First-principles data

Ta2MoSi2 (P4/mbm) by PET-OMat-S (machine-learned potential) (remark: without LO-TO splitting) → ω_max(Γ) 463 cm-1
Li7Cu (Cmmm) by PET-MAD-S 1.6 (machine-learned potential) (remark: without LO-TO splitting) → ω_max(Γ) 348 cm-1
LuHBrI (P-3m1) by rev-vdW-DF2 (remark: without LO-TO splitting) → ω_max(Γ) 1040 cm-1
TiTa2NiAl8 (Pmm2) by PET-OMat-S (machine-learned potential) (remark: without LO-TO splitting) → ω_max(Γ) 373 cm-1